{"formula": "Al4Sb3As", "sg": "P-43m", "case": "Sn substituting for Sb, an ordered alloy", "xc": "DD-RSH-CAM", "remark": "a charge may not be stable; this method missed its lab check", "highest thermodynamically stable charge state [e]": 1}
{"formula": "the reaction Co(iPr-amd)2(g) + 4 SiH2Cl2(g) → CoSi2(s) + 2 SiHCl3(g) + 4 CH3CCH(g) + 2 CH3CN(g) + 8 H2(g) + N2(g) + 2 HCl(g)", "case": "iPr-amd: N,N'-diisopropylacetamidinate", "xc": "optB88-vdW//rev-vdW-DF2", "remark": "this method missed its lab check, putting depositions too far uphill", "electronic contribution to the reaction energy [eV]": 12.46, "reaction free energy at 200 °C with each gas at 1 bar [eV]": 0.86, "reaction free energy at 300 °C with each gas at 1 bar [eV]": -1.14, "reaction free energy at 400 °C with each gas at 1 bar [eV]": -3.14}
{"formula": "α-cristobalite SiO2(101) with 4.9 single Si-OH groups per nm²", "case": "reaction O-MoCl4* + iPrOH → O-MoCl3(OiPr)* + HCl (co-reactant's ligand exchange; following O-H* + MoCl5 → O-MoCl4* + HCl; the grafted Mo is bonded to one O of the surface), 1.63 nm² cell", "xc": "HSE06-D3(BJ)//r2SCAN+rVV10 with a CCSD(T) cluster correction", "remark": "r2SCAN+rVV10 missed its lab check on barriers; the path ends above the lowest product, and the step's own rise may be far lower", "overall reaction barrier, maximum energy rise from any state to a subsequent state, including product desorption [eV]": 1.15}
{"formula": "Os2Al3", "sg": "I4/mmm", "case": "isolated [110] nanowire with a diameter of 0.99 nm, made, 25 atoms per repeat, as Al15Os10", "xc": "PBEsol on rescaled r2SCAN geometries", "remark": "partly reconstructed from the ideal cut; functionals differ widely on its moments", "g(EF), electronic density of states per atom at the Fermi level [states/(eV atom)]": 0.754}
{"formula": "(Be, Ge)-codoped AlN in the rocksalt structure (4.17% and 4.17% of cation sites, respectively)", "case": "stress-free, one quasi-random Al44Be2Ge2N48 cell", "xc": "HSE06 on r2SCAN+rVV10 geometries", "remark": "not checked against measurements", "valence band offset relative to the wurtzite phase (anion-aligned) [eV]": 0.75, "ΔCBM vs. wurtzite, anion alignment [eV]": -0.02}
{"formula": "the aqueous cleavage of the Si-N bond of Si(CH3)(OH)2-NHSiH3 (a cluster model of SiCN) by H2PO4⁻", "case": "3 further explicit waters, etchant at 1 mol/L, associative path", "xc": "ωB97M-V/SMD//B3LYP-D4", "remark": "this method missed its lab check; ωB97M-V's Si-N barriers are far below those from measured etch rates", "ΔE‡_elec(gas) contribution to ΔG‡ (25 °C) [kJ mol⁻¹]": -23.5, "continuum solvation contribution to ΔG‡ at 25 °C [kJ mol⁻¹]": 9.5, "zero-point correction to the Gibbs free energy barrier at 25 °C [kJ mol⁻¹]": 18.4, "thermal enthalpy contribution to the Gibbs free energy of activation at 25 °C [kJ mol⁻¹]": -4.4, "−TΔ‡S (25 °C) [kJ mol⁻¹]": 64.4}
{"formula": "HF2⁻-induced splitting of Si(OSiH3)(OH)2-OSiH3 (SiO2 model cluster) at its Si–O bond under aqueous conditions", "case": "no further explicit waters, etchant at 1 mol/L, associative path", "xc": "LC-ωPBE-D3(BJ)/SMD//B3LYP-D4", "remark": "this method missed its lab check; the change with temperature is unreliable; with so few waters the barrier may be far off", "log10(k_Eyring/s⁻¹) per bond at 80 °C with 1 mol/L etchant": 5.5}
{"formula": "amorphous In-Zn oxide (In:Zn = 2:1)", "case": "In atom (bonded to 5 O; 2.38 Å from the defect) at interstitial H (charge -1; as a hydroxyl; nearest metals In at 2.4 Å, In at 2.7 Å, In at 2.7 Å, In at 3.3 Å and In at 3.4 Å)", "xc": "r²SCAN", "remark": "not checked against measurements; a learned potential made the glass; it may ionize in a larger cell; metals trap two of the electrons, and in HSE06 such forms are almost never as stable as charge +1; without the cell's charged background, about 0.2 eV higher per unit of positive charge; with the core hole its sign may differ", "initial-state In 1s core-level binding energy shift relative to the In average in the defect-free film [eV]": -0.12, "initial-state chemical shift of the In 1s XPS binding energy from the same atom's defect-free value [eV]": 0.40}
{"formula": "BiSbTe3", "sg": "P2/m", "case": "Ti substituting for Bi, an ordered alloy, with the pure elements as reservoirs", "xc": "rev-vdW-DF2 with HSE06 band edges", "remark": "an unsure finite-size correction; not checked against measurements", "E_form (EF at midgap) [eV]": -0.90, "ground-state defect charge for EF − EV = Eg/2 [e]": 1}
{"formula": "a-Mo72Si18O10", "case": "melt-quenched, atoms at rest", "xc": "PBEsol + Kubo-Greenwood", "remark": "the same calculation in r2SCAN missed its lab check on glasses; a learned potential made the glass", "residual resistivity [uOhm cm]": 147}
{"formula": "cluster of 2 Fe atoms on a MoSe2 monolayer", "xc": "r2SCAN+rVV10", "remark": "this method missed its lab check; reactions weren't searched for, so a lower one may exist", "relative energy of the surface-bond-cleaving geometry versus the lowest-lying intact geometry [eV]": -2.32}
{"formula": "Pca2₁ Hf0.5Zr0.5O2 with 18.8% Tb on cation sites, compensated by vacancies on 4.69% of O sites", "case": "stress-free, one quasi-random Hf13Zr13Tb6O61 cell, single domain, axis 1 the long one and 3 along the polarization as counted from fluorite", "xc": "r2SCAN+rVV10", "remark": "not checked against measurements; the polar phase is strongly distorted; a more distorted form of the stress-free polar phase is lower", "piezoelectric stress coefficient e33 [C/m2]": -0.28, "piezoelectric stress coefficient e31 [C/m2]": 0.76, "piezoelectric stress coefficient e32 [C/m2]": -0.33, "piezoelectric stress coefficient e15 [C/m2]": 0.14, "piezoelectric stress coefficient e24 [C/m2]": 0.54}